Computed values

With HSE, we obtain for a selenium divacancy (V_Se–V_Se) in sphalerite zinc(II) selenide (charge-state-specific ground-state geometry) (remark: the pair may not be bound; not checked against measurements) a V_rel (q = +4, EF = VBM) of 57.7 Å³, a ΔV_rel (q = +4, EF = EC) of 104.0 Å³, a (dE_f/dε_∥)_min over orientations, (001) biaxial strain, tension positive, q = +4, EF = E_VBM of -192 meV/%, a max. slope of formation energy vs. (001) biaxial tensile strain across orientational variants of the defect, q = +4, EF = VBM of -186 meV/%, a minimum ∂E_form/∂ε over orientations, uniaxial tension along [110] with lateral relaxation, charge state +4, Fermi level at Ev of -100 meV/% and a max ∂E_form/∂ε for [110] uniaxial stress, tension positive, maximum taken over orientations, charge state q = +4, εF = VBM of -86 meV/%.
Calculations on the Be–Ca complex (Be_Al–Ca_Al) in wurtzite aluminum nitride (space group P6₃mc) (charge-state-specific ground-state geometry) with DD-r2SCAN (remark: not checked against measurements) yield a V_rel (q = -1, EF = VBM) of 7.5 Å³, a ΔV_rel (q = -1, EF = EC) of 0.5 Å³, a formation energy shift per percent of tensile biaxial (001) strain, q = -1, at EF = EV of -287 meV/%, a minimum ∂E_form/∂ε over orientations, uniaxial tension along [100] with lateral relaxation, charge state -1, Fermi level at Ev of -116 meV/% and a max ∂E_form/∂ε for [100] uniaxial stress, tension positive, maximum taken over orientations, charge state q = -1, εF = VBM of -92 meV/%.
Calculations on Ta on Hf's site next to Y on Hf's site in monoclinic HfO2 (space group P21/c) (in its lowest form at each charge) with DD-r2SCAN (remark: not checked against measurements) yield a V_rel (q = -1, EF = VBM) of 6.4 Å³ and a ΔV_rel (q = -1, EF = EC) of 5.1 Å³.
With GGA-PBEsol, we obtain for interstitial Ga in BN (space group F-43m) (in the lowest form on its migration path) (remark: a rival form or path lies close; not checked against measurements) a V_rel (q = +1, EF = VBM) of 20.6 Å³ and a ΔV_rel (q = +1, EF = EC) of 21.0 Å³.
With r²SCAN, we obtain for the Al–Al complex (Al_Zn–Al_Zn) in zinc-blende ZnTe (charge-state-specific ground-state geometry) (remark: not checked against measurements) a V_rel (q = 0) of 8.4 Å³, a minimum dE_f/dε over defect orientations for biaxial tensile strain in the (001) plane, charge state 0 of -36 meV/%, a biaxial strain coefficient of the defect formation energy ((001) plane, tensile positive), highest value over all orientations, charge state 0 of 0 meV/%, a strain sensitivity of the defect formation energy under [110] uniaxial tensile stress, signed minimum over orientations (q = 0) of -35 meV/% and a maximum ∂E_form/∂ε over orientations, uniaxial tension along [110] with lateral relaxation, charge state 0 of 8 meV/%.
Calculations on a C interstitial defect (Cᵢ) in Mo₃Al (space group Pm3̄n) (ground-state configuration, C adjacent to 4 Mo and 2 Al) with r²SCAN (remark: rough, from a coarse k-mesh) yield a relaxation volume ΔV_rel of 9.7 Å³.
With DD-r2SCAN, we obtain for the Al–Al complex (Al_Sn–Al_Sn) in rutile stannic oxide (space group P4₂/mnm) (charge-state-specific ground-state geometry) (remark: not checked against measurements) a V_rel (q = -1, EF = VBM) of -13.5 Å³ and a ΔV_rel (q = -1, EF = EC) of -22.1 Å³.
With r²SCAN, we obtain for P at a vacancy trap on the Nb sublattice of niobium disilicide (space group P6₂22) (P environment: 4 Nb + 9 Si, off-lattice host Si) (remark: rough, from a coarse k-mesh) a relaxation volume ΔV_rel of 0.6 Å³.
Calculations on Sb on Si's site next to interstitial N in diamond cubic Si (space group Fd-3m) (in its lowest form at each charge) with r²SCAN yield a V_rel (q = 0) of 19.0 Å³, a minimum dE_f/dε over defect orientations for biaxial tensile strain in the (001) plane, charge state 0 of -174 meV/%, a biaxial strain coefficient of the defect formation energy ((001) plane, tensile positive), highest value over all orientations, charge state 0 of -89 meV/%, a strain sensitivity of the defect formation energy under [110] uniaxial tensile stress, signed minimum over orientations (q = 0) of -120 meV/% and a maximum ∂E_form/∂ε over orientations, uniaxial tension along [110] with lateral relaxation, charge state 0 of -16 meV/%.
Calculations on Heᵢ migration in ruthenium oxide (space group P4₂/mnm) (rate-limiting transition state for 3D diffusion, He with 4 O and 3 Ru neighbors) with r²SCAN (remark: run without spin, though r2SCAN would give the crystal moments; rough, from a coarse k-mesh) yield a relaxation volume ΔV_rel of 5.0 Å³.
With r²SCAN, we obtain for the C–vacancy complex (Cᵢ–V_La) in lanthanum disilicide (space group I4₁/amd) a relaxation volume in a 216-site supercell of 9.8 Å³, a shortest defect–Si distance of 1.76 angstrom, a distance from the C defect atom to the center of the vacant site of 3.41 angstrom and a Bader charge on the C point-defect atom of -2.49 e.
Calculations on interstitial Cl next to a vacancy of Ca in CaSi2 (space group R-3m) with r²SCAN yield a relaxation volume in a 192-site supercell of 8.8 Å³, a shortest defect–Si distance of 2.18 angstrom, a distance from the Cl defect atom to the center of the vacant site of 1.60 angstrom and a Bader charge on the Cl point-defect atom of -0.87 e.